r2SCAN meta-GGA gives BaMgRhGa2 [P4/mmm] a shear modulus of 38.4 GPa, a Young's modulus of 96.3 GPa, a Poisson ratio of 0.26, a density of 5.70 g/cm³, a hydrostatic bulk modulus of 65.2 GPa and a universal anisotropy index of 1.8.

r2SCAN meta-GGA gives Ca2Mg12Pd7 [#174] a shear modulus of 21.3 GPa, a Young's modulus of 57.5 GPa, a Poisson ratio of 0.35, a density of 4.46 g/cm³, a hydrostatic bulk modulus of 63.3 GPa and a universal anisotropy index of 0.85.

r2SCAN meta-GGA gives Sc2Ni2Sn [#127] a shear modulus of 43.8 GPa, a Young's modulus of 116 GPa, a Poisson ratio of 0.33, a density of 6.44 g/cm³, a hydrostatic bulk modulus of 112 GPa and a universal anisotropy index of 0.50.

r2SCAN meta-GGA gives Sr3Ca4Sn3N2 [#65] a shear modulus of 36.8 GPa, a Young's modulus of 87.5 GPa, a Poisson ratio of 0.19, a density of 4.27 g/cm³, a hydrostatic bulk modulus of 46.5 GPa and a universal anisotropy index of 0.17.

r2SCAN meta-GGA gives LaY2ScIn4 [R-3m] a shear modulus of 20.4 GPa, a Young's modulus of 55.0 GPa, a Poisson ratio of 0.35, a density of 6.38 g/cm³, a hydrostatic bulk modulus of 59.4 GPa and a universal anisotropy index of 7.1.

r2SCAN meta-GGA predicts that HfPdCuIn [#216] has a shear modulus of 43.2 GPa, a Young's modulus of 118 GPa, a Poisson ratio of 0.37, a density of 11.4 g/cm³, a hydrostatic bulk modulus of 148 GPa and a universal anisotropy index of 3.4.

r²SCAN+rVV10 gives TcC4H6S4 [#12] a shear modulus of 6.1 GPa, a Young's modulus of 16.0 GPa, a Poisson ratio of 0.31, a density of 2.41 g/cm³, a hydrostatic bulk modulus of 13.3 GPa and a universal anisotropy index of 2.4.

r2SCAN meta-GGA gives LaPdP [#194] a shear modulus of 47.8 GPa, a Young's modulus of 125 GPa, a Poisson ratio of 0.31, a density of 7.24 g/cm³, a hydrostatic bulk modulus of 107 GPa and a universal anisotropy index of 0.14.